DFT results

compound  system  functional  remark  result
Al2O3 on Si(001)  O atom (bonded to 1 Si at 1.61 Å and 1 Al at 1.74 Å with an angle of 168°; 3.3 Å from the defect's centre; 1.2 Å into the amorphous Al2O3 from the interface) at a Si dangling bond (backed by three Si) (charge 0; spin moment 1 μB; 0.6 Å into the Si from the interface) in a stack  PBEsol ΔSCF on HSE06 geometries  atoms' shifts narrowly missed their lab check; one small model of the interface; the mean of any spin-split line  ΔEB(O 1s) referenced to the average line position inside the a-Al2O3 layer without the defect -1.07 eV
reaction IrBr(CO)3(g) → IrBr(CO)2(g) + CO(g)  -  PBE0-D3(BJ)//ωB97X-D3(BJ)  not checked against measurements  bond dissociation energy at 0 K 1.62 eV
gaseous IrF⁺  quartet, cation of: iridium monofluoride  PBE0-D3(BJ)//ωB97X-D3(BJ)  the doublet is spin-contaminated, so the true gap may differ much  doublet-state electronic energy with respect to the quartet state 0.43 eV
amorphous InGaZnO4  O atom (neighbours Zn at 1.97 Å (which has 4 O), Zn at 2.03 Å (4 O), In at 2.11 Å (6 O), In at 2.19 Å (6 O)), defect-free, quenched sample 1, 1 eV broadening, energy scale calibrated to ZnO's measured peak  r²SCAN with half a core hole  not checked against measurements; a learned potential made the glass  peak absorption cross section at the oxygen K edge (1st peak out of 3) 1.24 Mb; O K-edge absorption cross section at the 2nd of 3 peaks 1.00 Mb; σ_abs at the 3rd of 3 O K-edge peaks 0.74 Mb
transition state of the gas-phase reaction Hf(CH3O)(MeCp)2(CH3) + Si(NH2)4 → Hf(MeCp)2(CH3)(NH2) + Si(NH2)3(OCH3)  singlet path, step 1 of 2; second reactant: a molecular model of an amino group; surface modeled: silicon nitride  ωB97X-D3(BJ)  -  scissile Hf–O bond distance 2.06 angstrom; MBO(Hf–O) for the bond broken during the reaction 0.69; scissile Si–N bond distance 1.78 angstrom; MBO(Si–N) for the bond broken during the reaction 0.94; Hf–N distance (bond formed in the reaction) 2.56 angstrom; MBO of the Hf–N bond that forms in the reaction 0.36
unimolecular decomposition TiFCl3⁻ → Cl⁻ + TiFCl2 in vacuum  -  ωB97M-V//ωB97X-D3(BJ)  not checked against measurements; unsure, as CCSD(T) disagrees  dissociation energy at 0 K 3.00 eV
the gas-phase dissociation ZrO2 → ZrO + O  -  CCSD(T)//ωB97X-D3(BJ)  not checked against measurements; a ground state's spin is unsure  bond dissociation energy at 0 K 6.42 eV
decomposition of surface-bound O3 to surface-bound O2 and O on Ru(0001) already carrying 9.8 O adatoms per nm²  periodic surface cell of 1.02 square nanometres  harmonic transition-state theory on optB88-vdW//rev-vdW-DF2  the same calculation in rev-vdW-DF2 missed its lab check on clean surfaces' barriers; no saddle was found on the path  log10 of the reverse rate coefficient in s⁻¹ per surface site at 300 °C, for unit coverages of the reacting species -5.1; log10 γ (reaction probability per gas-phase collision with the surface, no blocking by the layer, 300 °C) 0.0